Within r2SCAN, tetragonal RuSiO₄ in I4̄, No. 82 is found to have a total magnetic moment per atom of 0.00 μ_B/atom.